Calculated properties

amorphous SiO2 with 4.1 OH per nm², reaction O-[C4H12NSi]* + MoO2Br2 → O-MoOBr2(O[C4H12NSi])* at a full inhibitor layer of bis(dimethylamino)dimethylsilane (bound by SiMe2(NMe2)2 + H* → SiC4H12N* + C2H7N; 2.1 per nm²), 1.45 nm² cell by optB88-vdW//r²SCAN+rVV10 (remark: not checked against measurements; one patch of a glass that a learned potential made; the slab has a lower form) -> ETS relative to the separated reactants 0.89 eV, activation barrier from the adsorbed state 1.73 eV, ΔE_rxn (separated reactants → adsorbed products) -0.29 eV
bare Co(0001) surface, reaction Ru(tmm)(CO)3 → Ru(tmm)(CO)2* + CO* (Ru(tmm)(CO)3 = tricarbonyl(trimethylenemethane)ruthenium) at a full inhibitor layer of aniline (bound by aniline → C6H6N* + ½ H2; 2.0 per nm²), less one molecule per cell,, in-plane cell area 1.47 nm² by rev-vdW-DF2//r²SCAN+rVV10 (remark: not checked against measurements; from a constrained structure, not a true saddle) -> ETS relative to the separated reactants -3.43 eV, ETS(inhibited) − ETS(uninhibited), each at its best site -1.02 eV
a-Si3N4 with 4.3 NH2/nm² and 4.3 NH/nm², reaction [C5HF6O2]* + RuO4 → [C5HF6O2]O2RuO2* at a full inhibitor layer of hexafluoroacetylacetone (enol) (bound by Hhfac + NH2* → C5HO2F6* + NH3; 1.7 per nm²), in-plane cell area 1.16 nm² by optB88-vdW//r²SCAN+rVV10 (remark: not checked against measurements; its edge-sharing tetrahedra may be unusually reactive; one patch of a glass that a learned potential made; the slab has a lower form) -> ETS relative to the separated reactants -0.03 eV, activation barrier from the adsorbed state 0.54 eV
hydroxylated m-ZrO2(-111) surface (4.5 bridging OH/nm²), reaction O-H* + Zr(NMe2)4 → O-Zr(NMe2)3* + HNMe2 (Zr(NMe2)4 = tetrakis(dimethylamido)zirconium) at a full inhibitor layer of bis(dimethylamino)dimethylsilane (bound by SiMe2(NMe2)2 + H* → SiC4H12N* + C2H7N; 2.3 per nm²), in-plane cell area 1.33 nm² by r²SCAN+rVV10 (remark: not checked against measurements; from a constrained structure, not a true saddle; the reference layer relaxed to a lower form) -> ETS relative to the separated reactants 4.43 eV, activation barrier from the adsorbed state 5.05 eV, ETS(inhibited) − ETS(uninhibited), each at its best site 7.01 eV
a-Al2O3 slab with 7.2 surface OH per nm², reaction O-H* + MoCl5 → O-MoCl4* + HCl at a full inhibitor layer of butyltrihydroxysilane (bound by Si(nBu)(OH)3 + OH* → SiC4H11O3* + H2O; 3.6 per nm²), less one molecule per cell,, in-plane cell area 1.11 nm² by r²SCAN+rVV10 (remark: not checked against measurements; an unconfirmed saddle; one patch of a glass that a learned potential made; the reference layer relaxed to a lower form; the slab has a lower form) -> ETS relative to the separated reactants -0.95 eV, activation barrier from the adsorbed state 0.28 eV, ETS(inhibited) − ETS(uninhibited), each at its best site 0.37 eV
amorphous HfO2 with 6.7 OH per nm², reaction O-H* + Hf(NMe2)4 → O-Hf(NMe2)3* + HNMe2 (Hf(NMe2)4 = tetrakis(dimethylamido)hafnium) at a full inhibitor layer of ethanethiol (bound by EtSH + OH* → C2H5S* + H2O; 3.3 per nm²), 1.19 nm² cell by HSE06-D3(BJ)//r²SCAN+rVV10 (remark: not checked against measurements; from a constrained structure, not a true saddle; one patch of a glass that a learned potential made) -> ETS relative to the separated reactants 0.10 eV, activation barrier from the adsorbed state 1.03 eV, ETS(inhibited) − ETS(uninhibited), each at its best site 2.15 eV
bare Ru(0001) surface, reaction [C5H6O2]H* + Hf(OtBu)4 → [C5H6O2]Hf(OtBu)3* + tBuOH (Hf(OtBu)4 = tetrakis(tert-butoxo)hafnium) at a full inhibitor layer of acetylacetone (enol) (bound by Hacac → C5H7O2* + ½ H2; 2.5 per nm²), in-plane cell area 1.57 nm² by r²SCAN+rVV10 (remark: not checked against measurements) -> ETS relative to the separated reactants -0.11 eV, activation barrier from the adsorbed state 1.09 eV, ΔE_rxn (separated reactants → adsorbed products) -0.67 eV, overall reaction energy, separated reactants to separated products 0.32 eV
organosilicate glass (SiCOH) with CH2 as a quarter of its bridges (modelled as Si32C16O48H32), reaction Si-C + H2O → Si-OH + H-C of one molecule with one Si-C bond, at one 1.84 Å bond picked for a low transition state, with the attacked Si bonded to 2 O and 2 C, and the leaving C to 2 H and 2 Si at angles of 105°, 113° and 122° to the bond by rev-vdW-DF2 on r²SCAN+rVV10 geometries (remark: barely checked against measurements; the glass is a bond-switching model; probably about 0.2 eV too low, to judge by coupled cluster on molecules) -> ETS (vs. free gas + empty glass) 1.64 eV, activation barrier ΔE‡ referenced to the molecule's most stable precursor state at the bond 2.02 eV
bare W(110) surface, reaction HfCp(NMe2)3 → C11H22HfN3* + H* (by C-H scission; HfCp(NMe2)3 = (cyclopentadienyl)tris(dimethylamido)hafnium) at a full inhibitor layer of isopropanol (bound by iPrOH → C3H7O* + ½ H2; 4.0 per nm²), in-plane cell area 1.48 nm² by optB88-vdW//r²SCAN+rVV10 (remark: not checked against measurements; the top may be a constrained point on the way into the layer) -> ETS relative to the separated reactants 1.27 eV, activation barrier from the adsorbed state 2.22 eV, ETS(inhibited) − ETS(uninhibited), each at its best site 3.79 eV
In2O3 with an amorphous structure, reaction In-O + H2O → In-OH + H-O of one molecule with one In-O bond, local geometry of one bond selected for a low transition state: length 2.02 Å, In–O–In angles involving it 98° and 138°, 6 O nearest neighbours at the attacked In, 3 In at the leaving O by r²SCAN+rVV10 (remark: barely checked against measurements; a learned potential made the glass; other bonds change too; probably about 0.2 eV too low, to judge by coupled cluster on molecules; the search is unsure in glasses with a metal; the attacked bond doesn't fully break) -> ETS (vs. free gas + empty glass) 0.05 eV, activation barrier ΔE‡ referenced to the molecule's most stable precursor state at the bond 0.46 eV
non-crystalline SiOₓ of composition x = 1.75 (Si40O70 cell), reaction Si-Si + H2O → Si-OH + H-Si of one molecule with one Si-Si bond, lowest value found among bonds of this type by r²SCAN on r²SCAN+rVV10 geometries (remark: barely checked against measurements; the glass is a bond-switching model; probably about 0.2 eV too low, to judge by coupled cluster on molecules) -> ETS (vs. free gas + empty glass) 1.72 eV
bare Mo(110) surface, reaction MoOF4 → MoOF3* + F* at a full inhibitor layer of acetylacetone (enol) (bound by Hacac → C5H7O2* + ½ H2; 3.3 per nm²), in-plane cell area 1.54 nm² by optB88-vdW//r²SCAN+rVV10 (remark: not checked against measurements; other bonds change too; the top may be a constrained point on the way into the layer) -> ETS relative to the separated reactants 0.57 eV
amorphous SiBCN with 8% H (modelled as Si28B24N54C8H10), reaction B-N + H2 → B-H + H-N of one molecule with one B-N bond, at one 1.55 Å bond picked for a low transition state, with the attacked B bonded to 3 N, and the leaving N to 2 B and 1 Si at angles of 105° and 118° to the bond by r²SCAN+rVV10 (remark: barely checked against measurements; the glass is a bond-switching model; this glass's gap and easiest reactions may be those of defects; probably about 0.2 eV too low, to judge by coupled cluster on molecules) -> ETS (vs. free gas + empty glass) 0.64 eV, activation barrier ΔE‡ referenced to the molecule's most stable precursor state at the bond 0.79 eV
wurtzite CoO(0001) with 5.7 bridging OH per nm² (a model of native cobalt oxide), reaction Ru(tmm)(CO)3 → Ru(tmm)(CO)2* + CO (Ru(tmm)(CO)3 = tricarbonyl(trimethylenemethane)ruthenium) at a full inhibitor layer of acetic acid (bound by AcOH + OH* → C2H3O2* + H2O; 5.7 per nm²), less one molecule per cell,, in-plane cell area 1.40 nm² by rev-vdW-DF2//r²SCAN+rVV10 (remark: not checked against measurements; this method nearly closes the oxide's gap) -> ETS relative to the separated reactants 1.67 eV, activation barrier from the adsorbed state 2.24 eV, ETS(inhibited) − ETS(uninhibited), each at its best site 0.76 eV, ΔE_rxn (separated reactants → adsorbed products) 1.43 eV, overall reaction energy, separated reactants to separated products 1.44 eV
a-Ta2O5 slab with 4.7 surface OH per nm², reaction [C5H7O2]* + Ru(tmm)(CO)3 → [C5H7O2]Ru(tmm)(CO)2* + CO (Ru(tmm)(CO)3 = tricarbonyl(trimethylenemethane)ruthenium) at a full inhibitor layer of acetylacetone (enol) (bound by Hacac + OH* → C5H7O2* + H2O; 3.1 per nm²), less one molecule per cell,, in-plane cell area 1.27 nm² by r²SCAN+rVV10 (remark: not checked against measurements; one patch of a glass that a learned potential made; the slab has a lower form) -> ETS relative to the separated reactants 0.95 eV, activation barrier from the adsorbed state 1.82 eV, ΔE_rxn (separated reactants → adsorbed products) 0.44 eV, overall reaction energy, separated reactants to separated products 0.69 eV
hydrogenated amorphous SiC with 42 atomic percent hydrogen (simulated as Si40C44H60), reaction Si-CH3 + HF → Si-F + CH4 of one molecule with one Si-CH3 bond, single typical site, bond length 1.86 Å, first shell of target Si: 4 C, of leaving C: 3 H and 1 Si, angles to the bond at C: 107°, 113°, 114° by r²SCAN+rVV10 (remark: barely checked against measurements; the glass is a bond-switching model; other bonds change too; probably about 0.2 eV too low, to judge by coupled cluster on molecules) -> ETS (vs. free gas + empty glass) 1.61 eV, activation barrier ΔE‡ referenced to the molecule's most stable precursor state at the bond 1.70 eV
TiN(100) (clean surface), reaction RuCp2 → C10H9Ru* + H* (by C-H scission, on the surface's metal atoms; RuCp2 = bis(cyclopentadienyl)ruthenium) at a full inhibitor layer of aniline (bound by aniline → C6H6N* + ½ H2; 4.5 per nm²), in-plane cell area 1.78 nm² by r²SCAN+rVV10 (remark: not checked against measurements; from a constrained structure, not a true saddle) -> ETS relative to the separated reactants 3.29 eV, ETS(inhibited) − ETS(uninhibited), each at its best site 2.55 eV
organosilicate glass (SiCOH) with one methyl group to each Si (modelled as Si22C22O33H66), reaction Si-O + H2 → Si-H + H-O of one molecule with one Si-O bond, at one 1.63 Å bond picked for a low product, with the attacked Si bonded to 3 O and 1 C, and the leaving O to 2 Si at an angle of 135° to the bond by r²SCAN on r²SCAN+rVV10 geometries (remark: barely checked against measurements; the glass is a bond-switching model; probably about 0.2 eV too low, to judge by coupled cluster on molecules) -> ETS (vs. free gas + empty glass) 2.61 eV, activation barrier ΔE‡ referenced to the molecule's most stable precursor state at the bond 2.27 eV
Si28B6P4O75 model of BPSG with three B and two P for every 14 Si, reaction P=O + NH3 → P(NH2)-OH of one molecule with one P=O bond, lowest value found among bonds of this type by r²SCAN+rVV10 (remark: barely checked against measurements; the glass is a bond-switching model; probably about 0.2 eV too low, to judge by coupled cluster on molecules) -> ETS (vs. free gas + empty glass) 0.92 eV
porous OSG (SiCOH) with CH3/Si = 2/3 (Si27C18O45H54 cell), reaction Si-O + HCl → Si-Cl + H-O of one molecule with one Si-O bond, at one Si–O–Si linkage of 133°, 1.64 Å breaking bond selected for a low-energy saddle point, target Si bonded to 3 O and 1 C, leaving O to 2 Si by r²SCAN on r²SCAN+rVV10 geometries (remark: barely checked against measurements; the glass is a bond-switching model; probably about 0.2 eV too low, to judge by coupled cluster on molecules; a higher saddle may lie on the way) -> ETS (vs. free gas + empty glass) 1.05 eV, activation barrier ΔE‡ referenced to the molecule's most stable precursor state at the bond 1.31 eV
amorphous MoO3 with 4.1 OH/nm² (model of the native oxide on Mo), reaction O-[C6H11]* + HfCl4 → O-HfCl3* + [C6H11]Cl at a full inhibitor layer of 3-hexyne (bound by hexyne + H* → C6H11*; 2.7 per nm²), in-plane cell area 1.46 nm² by rev-vdW-DF2//r²SCAN+rVV10 (remark: not checked against measurements; from a constrained structure, not a true saddle; its electronic state is in doubt; one patch of a glass that a learned potential made; other bonds change too) -> ETS relative to the separated reactants 0.02 eV, activation barrier from the adsorbed state 0.81 eV
PSG with a cation fraction P/(P + Si) of 1/9 (model Si32P4O74), reaction Si-O + H2 → Si-H + H-O of one molecule with one Si-O bond, attack on Si bonded to 4 O, cleaving one typical 1.63 Å bond to O that bridges 2 Si at 130° by r²SCAN+rVV10 (remark: barely checked against measurements; the glass is a bond-switching model; probably about 0.2 eV too low, to judge by coupled cluster on molecules) -> ETS (vs. free gas + empty glass) 2.68 eV, activation barrier ΔE‡ referenced to the molecule's most stable precursor state at the bond 2.79 eV
bare Cu(111), reaction HfCp(NMe2)3 → Hf(C5H5)(NMe2)2* + NMe2* (HfCp(NMe2)3 = (cyclopentadienyl)tris(dimethylamido)hafnium) at a full inhibitor layer of CF3COOH (bound by CF3COOH → C2O2F3* + ½ H2; 6.1 per nm²), 1.48 nm² cell by rev-vdW-DF2//r²SCAN+rVV10 (remark: not checked against measurements; a lower path may exist; from a constrained structure, not a true saddle; the inhibitors move aside, over an unknown barrier) -> ETS relative to the separated reactants 5.40 eV, ETS(inhibited) − ETS(uninhibited), each at its best site 5.59 eV
SiO2 (amorphous, Si:OH = 6:1, model formula Si36O75H6), reaction Si-O + H2O → Si-OH + H-O of one molecule with one Si-O bond, scissile bond of 1.62 Å chosen to give a low-energy product, attacked Si center 4-fold coordinated by O, departing O 2-fold by Si with a bond angle of 152° by rev-vdW-DF2 on r²SCAN+rVV10 geometries (remark: barely checked against measurements; the glass is a bond-switching model; probably about 0.2 eV too low, to judge by coupled cluster on molecules) -> ETS (vs. free gas + empty glass) 0.74 eV, activation barrier ΔE‡ referenced to the molecule's most stable precursor state at the bond 1.48 eV